Simulation summary

With PET-MAD-S 1.6 (machine-learned potential), we obtain for cadmium copper silicide (CdCuSi) (space group P63/mmc) a ΔHf of 0.25 eV atom⁻¹.

Calculations on potassium tetrachloropalladate(II) (K2PdCl4) (space group P4/mmm) with DFT-r2SCAN yield a ΔHf of -1.61 eV atom⁻¹. Experiment gives it a formation enthalpy of -1095 kJ/mol (298.15 K).

Calculations on zinc-blende tantalum nitride (space group F-43m) with DFT-r2SCAN yield a ΔHf of -0.81 eV atom⁻¹. When TaN (phase not stated) is measured, the formation enthalpy is -58.2 kcal/mol, or -1.26 eV/atom (298 K).

Calculations on tantalum niobium carbide (TaNbC) (space group P3m1) with DFT-r2SCAN yield a ΔHf of -0.68 eV atom⁻¹.

Calculations on mercury zinc telluride (HgZnTe2) (space group P3m1) with DFT-r2SCAN yield a ΔHf of -0.37 eV atom⁻¹.

With DFT-PBEsol, we obtain for NbWMo2 (space group Fm-3m) a ΔHf of -0.11 eV atom⁻¹.

With PET-OMat-S (machine-learned potential), we obtain for NaAlGe (space group P4/nmm) a ΔHf of -0.20 eV atom⁻¹.

With DFT-PBEsol, we obtain for zirconium niobium carbide (ZrNbC2) (space group P4/nmm) (superlattice, 2/2 stacking) a ΔHf of -0.77 eV atom⁻¹.

Calculations on NaCl-type cadmium sulfide with PET-OMat-S (machine-learned potential) yield a ΔHf of -0.51 eV atom⁻¹. As measured, CdS (hexagonal, P63mc) has a formation enthalpy of -161.9 kJ/mol.

With PET-MAD-S 1.6 (machine-learned potential), we obtain for Li2SiN2 (space group I4/mmm) a ΔHf of -0.50 eV atom⁻¹.

Calculations on HfSiC2 (space group P-4m2) with DFT (LDA) yield a ΔHf of 0.01 eV atom⁻¹.

With DFT-PBE, we obtain for magnesium zinc selenide (MgZnSe2) (space group R-3m) a ΔHf of -0.80 eV atom⁻¹.

With DFT-PBE, we obtain for intermetallic TaWMo2 (space group Fm-3m) a ΔHf of -0.14 eV atom⁻¹.

Calculations on intermetallic TiWRuCu (space group P4mm) with PET-OMAD-S (machine-learned potential) yield a ΔHf of -0.08 eV atom⁻¹.

Calculations on beta-sodium azide with DFT (LDA) yield a ΔHf of -0.54 eV atom⁻¹. In the lab, it shows a formation enthalpy of 21.25 kJ/mol, or 0.05506 eV/atom (298 K).

With DFT (LDA), we obtain for ruthenium cobalt silicide (RuCoSi) (space group F-43m) a ΔHf of -0.07 eV atom⁻¹.